We ran r2SCAN on NiTc9 in Amm2, #38 (spin-orbit: if heavy) and found that its α²F-weighted log-average phonon energy from r2SCAN, including any correction for SOC is 18.0 meV, its defect-free London length λ_L calculated with r2SCAN, including the spin-orbit correction if any is 60 nm, its intrinsic coherence length ξ_0 (r²SCAN, SOC-corrected where applicable) is 16 nm, its relative spread of the superconducting gap over the Fermi surface (r2SCAN, with any SOC correction) is 28 % and its electron–phonon coupling constant times mean square phonon energy (r2SCAN, including any spin–orbit correction) is 390 meV². When GeP3 in R-3m, #166 (spin-orbit: if heavy) is calculated with r2SCAN, the α²F-weighted log-average phonon energy from r2SCAN, including any correction for SOC is 18.0 meV, the defect-free London length λ_L calculated with r2SCAN, including the spin-orbit correction if any is 54 nm, the intrinsic coherence length ξ_0 (r²SCAN, SOC-corrected where applicable) is 3543 nm and the electron–phonon coupling constant times mean square phonon energy (r2SCAN, including any spin–orbit correction) is 247 meV². We ran r2SCAN on BY in Cmcm, #63 (spin-orbit: if heavy) and found that its α²F-weighted log-average phonon energy from r2SCAN, including any correction for SOC is 25.1 meV, its defect-free London length λ_L calculated with r2SCAN, including the spin-orbit correction if any is 52 nm, its intrinsic coherence length ξ_0 (r²SCAN, SOC-corrected where applicable) is 619 nm, its relative spread of the superconducting gap over the Fermi surface (r2SCAN, with any SOC correction) is 104 % and its electron–phonon coupling constant times mean square phonon energy (r2SCAN, including any spin–orbit correction) is 675 meV². We ran r2SCAN on LiNbPdTi in P4/nmm, #129 (spin-orbit: if heavy) and found that its α²F-weighted log-average phonon energy from r2SCAN, including any correction for SOC is 16.2 meV, its defect-free London length λ_L calculated with r2SCAN, including the spin-orbit correction if any is 63 nm, its intrinsic coherence length ξ_0 (r²SCAN, SOC-corrected where applicable) is 167 nm, its relative spread of the superconducting gap over the Fermi surface (r2SCAN, with any SOC correction) is 94 %, its electron–phonon coupling constant times mean square phonon energy (r2SCAN, including any spin–orbit correction) is 225 meV² and its μ₀H_c(0 K) is 24 mT. We ran r2SCAN on H6MgRuSc in F-43m, #216 (spin-orbit: if heavy) and found that its α²F-weighted log-average phonon energy from r2SCAN, including any correction for SOC is 27.8 meV, its defect-free London length λ_L calculated with r2SCAN, including the spin-orbit correction if any is 132 nm, its intrinsic coherence length ξ_0 (r²SCAN, SOC-corrected where applicable) is 3 nm, its relative spread of the superconducting gap over the Fermi surface (r2SCAN, with any SOC correction) is 29 % and its electron–phonon coupling constant times mean square phonon energy (r2SCAN, including any spin–orbit correction) is 6095 meV². When AlN3Nb2Ti3 in P4/mmm, #123 (spin-orbit: if heavy) is calculated with r2SCAN, the α²F-weighted log-average phonon energy from r2SCAN, including any correction for SOC is 24.9 meV, the defect-free London length λ_L is 51 nm, the intrinsic coherence length ξ_0 (r²SCAN, SOC-corrected where applicable) is 102 nm, the relative spread of the superconducting gap over the Fermi surface (r2SCAN, with any SOC correction) is 77 % and the electron–phonon coupling constant times mean square phonon energy (r2SCAN, including any spin–orbit correction) is 702 meV². When LaSi2 in P6/mmm, #191 (spin-orbit: if heavy) is calculated with r2SCAN, the α²F-weighted log-average phonon energy from r2SCAN, including any correction for SOC is 16.0 meV, the defect-free London length λ_L calculated with r2SCAN, including the spin-orbit correction if any is 46 nm, the intrinsic coherence length ξ_0 (r²SCAN, SOC-corrected where applicable) is 31 nm, the relative spread of the superconducting gap over the Fermi surface (r2SCAN, with any SOC correction) is 17 % and the electron–phonon coupling constant times mean square phonon energy (r2SCAN, including any spin–orbit correction) is 621 meV². We ran r2SCAN on NNbZr in P4/nmm, #129 (spin-orbit: if heavy) and found that its α²F-weighted log-average phonon energy from r2SCAN, including any correction for SOC is 19.3 meV, its defect-free London length λ_L calculated with r2SCAN, including the spin-orbit correction if any is 54 nm, its intrinsic coherence length ξ_0 (r²SCAN, SOC-corrected where applicable) is 42 nm, its relative spread of the superconducting gap over the Fermi surface (r2SCAN, with any SOC correction) is 48 % and its electron–phonon coupling constant times mean square phonon energy (r2SCAN, including any spin–orbit correction) is 566 meV². We ran r2SCAN on B8CrRu3 in P-6m2, #187 (spin-orbit: if heavy) and found that its α²F-weighted log-average phonon energy from r2SCAN, including any correction for SOC is 37.1 meV and its electron–phonon coupling constant times mean square phonon energy (r2SCAN, including any spin–orbit correction) is 613 meV². When MoTi2Zn in P4/mmm, #123 (spin-orbit: if heavy) is calculated with r2SCAN, the α²F-weighted log-average phonon energy from r2SCAN, including any correction for SOC is 17.8 meV, the defect-free London length λ_L calculated with r2SCAN, including the spin-orbit correction if any is 55 nm, the intrinsic coherence length ξ_0 (r²SCAN, SOC-corrected where applicable) is 98 nm, the relative spread of the superconducting gap over the Fermi surface (r2SCAN, with any SOC correction) is 75 %, the electron–phonon coupling constant times mean square phonon energy (r2SCAN, including any spin–orbit correction) is 285 meV² and the defect-free depairing current density j_dp is 34 MA/cm². We ran r2SCAN on Ga4Al5 in R-3m (spin-orbit: if heavy) and found that its α²F-weighted log-average phonon energy from r2SCAN, including any correction for SOC is 15.0 meV, its defect-free London length λ_L calculated with r2SCAN, including the spin-orbit correction if any is 25 nm, its intrinsic coherence length ξ_0 (r²SCAN, SOC-corrected where applicable) is 308 nm, its relative spread of the superconducting gap over the Fermi surface (r2SCAN, with any SOC correction) is 37 % and its electron–phonon coupling constant times mean square phonon energy (r2SCAN, including any spin–orbit correction) is 281 meV². When InMo2Se4 in R-3m, #166 (spin-orbit: if heavy) is calculated with r2SCAN, the α²F-weighted log-average phonon energy from r2SCAN, including any correction for SOC is 10.5 meV, the defect-free London length λ_L calculated with r2SCAN, including the spin-orbit correction if any is 70 nm, the intrinsic coherence length ξ_0 (r²SCAN, SOC-corrected where applicable) is 76 nm, the relative spread of the superconducting gap over the Fermi surface (r2SCAN, with any SOC correction) is 52 %, the electron–phonon coupling constant times mean square phonon energy (r2SCAN, including any spin–orbit correction) is 180 meV² and the μ₀H_c(0 K) is 47 mT. We ran r2SCAN on Zr3Nb2Zn in P4mm (spin-orbit: if heavy) and found that its α²F-weighted log-average phonon energy from r2SCAN, including any correction for SOC is 13.1 meV, its defect-free London length λ_L calculated with r2SCAN, including the spin-orbit correction if any is 67 nm, its intrinsic coherence length ξ_0 (r²SCAN, SOC-corrected where applicable) is 36 nm, its relative spread of the superconducting gap over the Fermi surface (r2SCAN, with any SOC correction) is 33 %, its electron–phonon coupling constant times mean square phonon energy (r2SCAN, including any spin–orbit correction) is 210 meV² and its defect-free depairing current density j_dp is 63 MA/cm². We ran r2SCAN on B6C6Li5 in P-31m, #162 (spin-orbit: if heavy) and found that its α²F-weighted log-average phonon energy from r2SCAN, including any correction for SOC is 66.0 meV, its defect-free London length λ_L calculated with r2SCAN, including the spin-orbit correction if any is 72 nm, its intrinsic coherence length ξ_0 (r²SCAN, SOC-corrected where applicable) is 12 nm, its relative spread of the superconducting gap over the Fermi surface (r2SCAN, with any SOC correction) is 163 % and its electron–phonon coupling constant times mean square phonon energy (r2SCAN, including any spin–orbit correction) is 5034 meV². When ScZr2 in P6_3/mmc, #194 (spin-orbit: if heavy) is calculated with r2SCAN, the α²F-weighted log-average phonon energy from r2SCAN, including any correction for SOC is 12.5 meV, the defect-free London length λ_L calculated with r2SCAN, including the spin-orbit correction if any is 71 nm, the intrinsic coherence length ξ_0 (r²SCAN, SOC-corrected where applicable) is 22 nm, the relative spread of the superconducting gap over the Fermi surface (r2SCAN, with any SOC correction) is 47 % and the electron–phonon coupling constant times mean square phonon energy (r2SCAN, including any spin–orbit correction) is 206 meV². We ran r2SCAN on CaGe in Pnma (spin-orbit: if heavy) and found that its α²F-weighted log-average phonon energy from r2SCAN, including any correction for SOC is 15.8 meV and its electron–phonon coupling constant times mean square phonon energy (r2SCAN, including any spin–orbit correction) is 96 meV². When C3TiV2 in P-3m1, #164 (spin-orbit: if heavy) is calculated with r2SCAN, the α²F-weighted log-average phonon energy from r2SCAN, including any correction for SOC is 32.1 meV, the defect-free London length λ_L calculated with r2SCAN, including the spin-orbit correction if any is 63 nm, the intrinsic coherence length ξ_0 (r²SCAN, SOC-corrected where applicable) is 21 nm, the relative spread of the superconducting gap over the Fermi surface (r2SCAN, with any SOC correction) is 39 % and the electron–phonon coupling constant times mean square phonon energy (r2SCAN, including any spin–orbit correction) is 1430 meV². When B2Mg6N in P-3m1, #164 (spin-orbit: if heavy) is calculated with r2SCAN, the α²F-weighted log-average phonon energy from r2SCAN, including any correction for SOC is 29.3 meV and the electron–phonon coupling constant times mean square phonon energy (r2SCAN, including any spin–orbit correction) is 454 meV². When N3Nb3Zr in Pm-3m, #221 (spin-orbit: if heavy) is calculated with r2SCAN, the α²F-weighted log-average phonon energy from r2SCAN, including any correction for SOC is 23.0 meV, the defect-free London length λ_L calculated with r2SCAN, including the spin-orbit correction if any is 44 nm, the intrinsic coherence length ξ_0 (r²SCAN, SOC-corrected where applicable) is 48 nm, the relative spread of the superconducting gap over the Fermi surface (r2SCAN, with any SOC correction) is 44 % and the electron–phonon coupling constant times mean square phonon energy (r2SCAN, including any spin–orbit correction) is 855 meV². We ran r2SCAN on N3YZr2 in I4/mmm, #139 (spin-orbit: if heavy) and found that its α²F-weighted log-average phonon energy from r2SCAN, including any correction for SOC is 26.1 meV, its defect-free London length λ_L is 44 nm, its intrinsic coherence length ξ_0 (r²SCAN, SOC-corrected where applicable) is 52 nm, its relative spread of the superconducting gap over the Fermi surface (r2SCAN, with any SOC correction) is 89 % and its electron–phonon coupling constant times mean square phonon energy (r2SCAN, including any spin–orbit correction) is 1026 meV². We ran r2SCAN on CaTi2NbIn2 in P4/mmm (spin-orbit: if heavy) and found that its α²F-weighted log-average phonon energy from r2SCAN, including any correction for SOC is 14.1 meV, its defect-free London length λ_L calculated with r2SCAN, including the spin-orbit correction if any is 67 nm, its intrinsic coherence length ξ_0 (r²SCAN, SOC-corrected where applicable) is 202 nm, its relative spread of the superconducting gap over the Fermi surface (r2SCAN, with any SOC correction) is 57 %, its electron–phonon coupling constant times mean square phonon energy (r2SCAN, including any spin–orbit correction) is 173 meV² and its μ₀H_c(0 K) is 19 mT. We ran r2SCAN on NOTi3 in R-3, #148 (spin-orbit: if heavy) and found that its α²F-weighted log-average phonon energy from r2SCAN, including any correction for SOC is 31.2 meV, its defect-free London length λ_L calculated with r2SCAN, including the spin-orbit correction if any is 85 nm, its intrinsic coherence length ξ_0 (r²SCAN, SOC-corrected where applicable) is 27 nm, its relative spread of the superconducting gap over the Fermi surface (r2SCAN, with any SOC correction) is 15 % and its electron–phonon coupling constant times mean square phonon energy (r2SCAN, including any spin–orbit correction) is 940 meV². We ran r2SCAN on La2Y in I4/mmm (spin-orbit: if heavy) and found that its α²F-weighted log-average phonon energy from r2SCAN, including any correction for SOC is 5.4 meV, its defect-free London length λ_L calculated with r2SCAN, including the spin-orbit correction if any is 97 nm, its intrinsic coherence length ξ_0 (r²SCAN, SOC-corrected where applicable) is 7 nm, its relative spread of the superconducting gap over the Fermi surface (r2SCAN, with any SOC correction) is 36 % and its electron–phonon coupling constant times mean square phonon energy (r2SCAN, including any spin–orbit correction) is 104 meV².